Calculated properties

## cyclo[C(CC)CHCHCHCHCH]* + * → cyclo[C(CC)CCHCHCHCH]* + H* over Mo(111)
optB88-vdW//rev-vdW-DF2 results
remark: not checked against measurements
surface reaction energy ΔE, each adsorbate in its own cell: -0.25 eV

## reaction Ru(CH3)Cp(CO)2* + H* → Ru(CH3)(CO)2* + CpH* on Ru(0001)
optB88-vdW//rev-vdW-DF2 results
remark: this method puts whole depositions too far uphill
surface reaction energy ΔE, each adsorbate in its own cell: -0.28 eV